* asymmetric 26.5° grain boundary (7 -12 4)/(-13 -6 2) (Σ19) in fcc Ir: PBEsol + Landauer transport (remark: the same calculation in r2SCAN missed its lab check) specific resistance 0.596 fΩ m², mean reflection coefficient for electrons arriving from the (7 -12 4) grain 54.6 %, mean reflection coefficient for electrons arriving from the (-13 -6 2) grain 55.2 %, areal Landauer conductance 0.9207 ×10¹⁵ S/m²
* asymmetric Σ9 (111)/(-1-15) grain boundary in FCC Cu with tilt axis [1-10]: PBEsol + Landauer transport (remark: the same calculation in r2SCAN missed its lab check; a lower structure may exist) specific resistance 0.144 fΩ m², mean reflection coefficient for electrons arriving from the (111) grain 13.3 %, mean reflection coefficient for electrons arriving from the (-1-15) grain 14.7 %, areal Landauer conductance 0.9671 ×10¹⁵ S/m²
* Σ33 (714)[11-2] symmetric tilt grain boundary in bcc Mo: r²SCAN + Landauer transport (remark: this method missed its lab check) specific resistance 0.804 fΩ m², average reflection probability R 49.2 %, areal Landauer conductance 0.6112 ×10¹⁵ S/m²
* Σ11 (7 7 10)/(1 1 14)[1-10] asymmetric tilt grain boundary in bcc Ta: PBEsol + Landauer transport (remark: the same calculation in r2SCAN missed its lab check; a lower structure may exist; may depend on the cell's size) specific resistance 0.769 fΩ m², mean reflection coefficient for electrons arriving from the (7 7 10) grain 57.4 %, mean reflection coefficient for electrons arriving from the (1 1 14) grain 58.4 %, areal Landauer conductance 0.7532 ×10¹⁵ S/m²
* the asymmetric 33.6° grain boundary (-2 -13 5)/(-3 -3 2) (Σ33) in bcc W: LAK + Landauer transport (remark: the same calculation in r2SCAN missed its lab check) specific resistance 1.62 fΩ m², mean reflection coefficient for electrons arriving from the (-2 -13 5) grain 55.4 %, mean reflection coefficient for electrons arriving from the (-3 -3 2) grain 53.5 %, areal Landauer conductance 0.3358 ×10¹⁵ S/m²
* Σ67 (972)[-111] symmetric tilt grain boundary in fcc Al: PBEsol + Landauer transport (remark: the same calculation in r2SCAN missed its lab check) specific resistance 0.329 fΩ m², average reflection probability R 32.5 %, areal Landauer conductance 0.9869 ×10¹⁵ S/m²
* Σ27 (552)[1-10] symmetric tilt grain boundary in CsCl-type NiAl: LAK + Landauer transport (remark: the same calculation in r2SCAN missed its lab check on pure metals' clean boundaries) specific resistance 1.07 fΩ m², average reflection probability R 53.0 %, areal Landauer conductance 0.4942 ×10¹⁵ S/m²
* Σ41 (443)[1-10] symmetric tilt grain boundary in CsCl-type RuAl: r²SCAN + Landauer transport (remark: this method missed its lab check on pure metals' clean boundaries) specific resistance 1.34 fΩ m², average reflection probability R 65.0 %, areal Landauer conductance 0.4865 ×10¹⁵ S/m²